Simulation summary

At the DFT-r2SCAN level, KCu4Se3 in P4/mmm shows a twice the first moment of the Eliashberg function α²F(ω) in r2SCAN of 35 meV² and an Allen-Dynes logarithmic average frequency ωln calculated with the r2SCAN functional of 6.9 meV.

According to DFT-r2SCAN, H3 Na1 Pt1 in Pm-3m has a twice the first moment of the Eliashberg function α²F(ω) in r2SCAN of 4697 meV² and an Allen-Dynes logarithmic average frequency ωln calculated with the r2SCAN functional of 99.8 meV.

At the DFT-r2SCAN level, Pb3 S1 Zr5 in P63/mcm shows a twice the first moment of the Eliashberg function α²F(ω) in r2SCAN of 105 meV² and an Allen-Dynes logarithmic average frequency ωln calculated with the r2SCAN functional of 14.7 meV.

At the DFT-r2SCAN level, Ge1 Sc1 Zn2 in P4/mmm shows a twice the first moment of the Eliashberg function α²F(ω) in r2SCAN of 114 meV² and an Allen-Dynes logarithmic average frequency ωln calculated with the r2SCAN functional of 16.1 meV.